First-principles data

compound & system & theory & remark & result \\
\hline
otherwise unpassivated Si(001)-(2×1) & reaction CH2CH(CH3)2* → H* + CH2C(CH3)2(g) (β-hydride elimination; the group's β H atom goes to a surface Si atom that is two bonds from its site) at the two atoms of one dimer (Si-CH2CH(CH3)2 and Si-H), surface supercell of 2.36 nm² & r2SCAN+rVV10 & - & d(H–Si) at the TS (bond formed) 1.55 Å; d(C–H) at the TS (bond cleaved) 1.93 Å; transition-state interatomic distance of the Si–C bond broken in the reaction, smaller of two values 2.00 Å; R(Si-C) in the transition-state geometry, longer of the two bonds broken 3.02 Å; lower bound on the magnitude of the imaginary frequency at the transition state 404 cm-1 \\
Cl-terminated Si$_{0.5}$Ge$_{0.5}$(001)-(2×1), pseudomorphically strained to Si (−2.0%) & reaction SiH4(g) + Cl* → H* + SiH3Cl(g) (exchange with a surface group; the two bonds swap partners) at a surface Si atom, surface supercell of 2.36 nm² & r2SCAN+rVV10 & one random arrangement of the alloy & d(H–Si) at the TS (bond formed) 1.61 Å; d(Si–Cl) at the TS (bond formed) 2.47 Å; d(H–Si) at the TS (bond cleaved) 1.73 Å; d(Si–Cl) at the TS (bond cleaved) 2.43 Å; lower bound on the magnitude of the imaginary frequency at the transition state 318 cm-1 \\